Computed values

compound  symmetry  system  functional  remark  result
Lu2ZrRh  P4/mmm  -  DFT-HSE06  -  electronic density of states near the Fermi level (within about 0.2 eV) 0.853 states/eV per atom; mean Fermi speed 3.435 10⁵ m/s
Mo2MnS2Se4  P3m1  -  rVV10  not the ground state; doubtful: two programs disagree under rVV10  electronic density of states near the Fermi level (within about 0.2 eV) 0.349 states/eV per atom; spin polarisation in the vicinity of the Fermi level 39.39 %; maximum spin magnetic moment on a single atom 1.567 μ_B
AgInS2  P3m1  on the lattice of AgInSe2  OFR2  doubtful: a control may not isolate what it is meant to, or may not be quite as described  electronic density of states near the Fermi level (within about 0.2 eV) 0.207 states/eV per atom
Ni6TaSb  Cmmm  on the lattice of Ni6BiSb  vdW-DF2  doubtful: it relaxed to a cell whose proportions differ from the given one's by over 8%  electronic density of states near the Fermi level (within about 0.2 eV) 0.828 states/eV per atom
Nb₈Ag  I4/mmm, #139  +1% biaxial (001) strain at constant perpendicular cell length  r²SCAN+SOC  -  electronic density of states near the Fermi level (within about 0.2 eV) 0.954 states/eV per atom
NiAuSn  I4/mmm, #139  uniaxially strained by +0.75% along [100]  LDA (VWN)  -  electronic density of states near the Fermi level (within about 0.2 eV) 0.672 states/eV per atom
Sn5Ge2Si3  Imm2  -1.6% biaxial strain in the (100) plane  OFR2  -  electronic density of states near the Fermi level (within about 0.2 eV) 0.100 states/eV per atom
Hf₃ZrN₂S₂  P3m1, #156  keeping the Hf₃ZrC₂S₂ lattice  HISS  -  electronic density of states near the Fermi level (within about 0.2 eV) 0.354 states/eV per atom
Mo₄WRu₃  P4/mmm, #123  -  DFT-PBEsol  -  electronic density of states near the Fermi level (within about 0.2 eV) 1.257 states/eV per atom
FeIr₄  R3̄m, #166  -  WC  -  electronic density of states near the Fermi level (within about 0.2 eV) 1.024 states/eV per atom; spin polarisation in the vicinity of the Fermi level -5.12 %; maximum spin magnetic moment on a single atom 2.505 μ_B
Ti₂WNi  P4/mmm, #123  -  DFT-PBEsol  -  electronic density of states near the Fermi level (within about 0.2 eV) 0.905 states/eV per atom; mean Fermi speed 3.320 10⁵ m/s; G_VRH 60.57 GPa; E_VRH 163.8 GPa; elastic stiffness constant C11 257.1 GPa; elastic stiffness constant C12 182.0 GPa
Au2Ga2S3Se  P3m1  at 3 GPa  r²SCAN+D3(BJ)  -  electronic density of states near the Fermi level (within about 0.2 eV) 0.301 states/eV per atom
HfCuIn  P6₃/mmc, #194  -  DFT-r2SCAN  -  electronic density of states near the Fermi level (within about 0.2 eV) 0.706 states/eV per atom; isotropically averaged Drude plasma energy 4.765 eV; ħω_p,ab 3.844 eV; Drude ħω_p (c-axis component) 6.210 eV; ρ0λ averaged over transport directions 10.21 10⁻¹⁶ Ω m²; ab-plane ρ × λ 15.96 10⁻¹⁶ Ω m²
TiMnTe₄  P3̄m1, #164  at a pressure of 0.5 GPa  DFT-HSE06  -  electronic density of states near the Fermi level (within about 0.2 eV) 0.393 states/eV per atom; spin polarisation in the vicinity of the Fermi level 70.85 %; maximum spin magnetic moment on a single atom 3.968 μ_B
Sc₂SbBi  P6₃/mmc, #194  (0001) plane strained biaxially by +1.5%  DFT-r2SCAN  -  electronic density of states near the Fermi level (within about 0.2 eV) 0.186 states/eV per atom; energy difference ΔE with respect to the unstrained lattice 3.886 meV/atom; mean in-plane normal stress in the tension-positive convention 1.550 GPa
Sc₂PBi  P6₃/mmc, #194  (112̄0) plane strained biaxially by +0.5%  DFT-PBEsol  -  electronic density of states near the Fermi level (within about 0.2 eV) 0.662 states/eV per atom; energy difference ΔE with respect to the unstrained lattice 0.113 meV/atom; mean in-plane normal stress in the tension-positive convention 0.216 GPa
ZrPt₂Se₄Te₂  P3̄m1, #164  -  DFT-PBEsol  -  electronic density of states near the Fermi level (within about 0.2 eV) 0.292 states/eV per atom
Zr₂CuSn  P4/mmm, #123  -  DFT-PBEsol  -  electronic density of states near the Fermi level (within about 0.2 eV) 0.839 states/eV per atom; mean Fermi speed 3.467 10⁵ m/s; G_VRH 40.03 GPa; E_VRH 107.8 GPa; elastic stiffness constant C11 145.4 GPa; elastic stiffness constant C12 88.83 GPa
ScTiCu₄Al₂  P4/mmm, #123  -  DFT (LDA)  -  electronic density of states near the Fermi level (within about 0.2 eV) 0.303 states/eV per atom
BaMgCu₂P₂  P3̄m1, #164  (112̄0) plane strained biaxially by +1%  optB86b-vdW  -  electronic density of states near the Fermi level (within about 0.2 eV) 0.122 states/eV per atom
CoInSi  P2₁/m, #11  (010) plane strained biaxially by +3%  DFT (LDA)  -  electronic density of states near the Fermi level (within about 0.2 eV) 0.540 states/eV per atom
A15 Nb₃Ge  -  uniaxially strained by -0.75% along [110]  r²SCAN+SOC  -  electronic density of states near the Fermi level (within about 0.2 eV) 1.279 states/eV per atom; energy difference ΔE with respect to the unstrained lattice -0.817 meV/atom; σ (uniaxial, tension positive) -0.367 GPa
TaNiP  P6₃/mmc, #194  -  DFT-r2SCAN  -  electronic density of states near the Fermi level (within about 0.2 eV) 0.299 states/eV per atom; isotropically averaged Drude plasma energy 2.288 eV; ħω_p,ab 2.275 eV; Drude ħω_p (c-axis component) 2.314 eV; ρ0λ averaged over transport directions 26.54 10⁻¹⁶ Ω m²; ab-plane ρ × λ 24.74 10⁻¹⁶ Ω m²
Na₂PdO₂  R3̄m, #166  -  DFT-r2SCAN  -  electronic density of states near the Fermi level (within about 0.2 eV) 0.510 states/eV per atom
SrPt5  P6/mmm  -  SCAN  -  electronic density of states near the Fermi level (within about 0.2 eV) 0.481 states/eV per atom
TaB4  P63/mmc  -  TM  -  electronic density of states near the Fermi level (within about 0.2 eV) 0.239 states/eV per atom
PdTeSe  Pmn21  -  SG4  -  electronic density of states near the Fermi level (within about 0.2 eV) 0.526 states/eV per atom
Au₄In₃  I4/mmm, #139  -  DFT-HSE06  -  electronic density of states near the Fermi level (within about 0.2 eV) 0.255 states/eV per atom
Zr₃SSeTe₄  P3m1, #156  (0001) plane strained biaxially by +1%  DFT-HSE06  -  electronic density of states near the Fermi level (within about 0.2 eV) 0.089 states/eV per atom
Ti₂W₂C₃  I4/mmm, #139  -  MS-B86bl  -  electronic density of states near the Fermi level (within about 0.2 eV) 0.483 states/eV per atom
MoRu₃Co₂  P6̄m2, #187  -  DFT-r2SCAN  -  electronic density of states near the Fermi level (within about 0.2 eV) 1.021 states/eV per atom; spin polarisation in the vicinity of the Fermi level -1.06 %; maximum spin magnetic moment on a single atom 1.766 μ_B
PbSn2ZnTe4  C2/m  on the lattice of CdSn2ZnTe4  DFT-PBEsol  -  electronic density of states near the Fermi level (within about 0.2 eV) 0.233 states/eV per atom